DFT results

crystal	space group	case	functional	remark	E_form(ε = -1%) − E_form(ε = 0), uniaxial σ ∥ [100], q = -1, E_F = E_V, lowest-energy orientation [meV]
4H-SiC	P63mc	F on C's site next to N on C's site, in its lowest form at each charge	HSE06	it may have changed its form; not checked against measurements	-216